The band of the bend of OH bonded to two Hf (the lower in wavenumber of 2 such; 4 modes per cell) on aminated monoclinic HfO2(001), with 3.8 bridging NH2 and 3.8 bridging OH per nm² (cell covering 1.1 square nanometres) was studied in r²SCAN+rVV10 (remark: not checked against measurements), where its per-cell infrared absorption intensity for light polarized normal to the surface equals 64 km/mol.
the reaction Co(EtCp)2* + O* → Co(cyclo[C(CHCH3)CHCHCHCH])(EtCp)* + OH* on Co(0001) was studied in RPBE//rev-vdW-DF2 (remark: this method puts whole depositions too far uphill), where its reaction energy at infinite separation of the adsorbed species equals 1.25 eV.
Within dielectric-dependent range-separated hybrid r²SCAN, In on Sn's site in free-standing monolayer SnS (puckered) (remark: such values missed their lab check) is found to have a trap level E_t − E_v (+/−) of 1.44 eV, a trap depth E_c − E_t (+/−) of 1.64 eV and an absolute (+1/-1) transition level (vacuum level = 0) of -4.23 eV.
Within r²SCAN ΔSCF on HSE06 geometries, an O atom (bonded to 1 H at 1.00 Å, 1 Zn at 1.87 Å and 1 In at 2.03 Å; bonded to the added H; 5.1 Å into the amorphous InGaZnO4 from the interface) at W on Ga's site with added H (charge +4; 5.9 Å into the amorphous InGaZnO4 from the interface) in a stack of amorphous SiO2 on amorphous InGaZnO4 (model 2) (remark: atoms' shifts narrowly missed their lab check; one small model of the interface; includes a wider rearrangement of the stack) is found to have an O 1s BE shift vs. the same atom without the defect of 2.05 eV.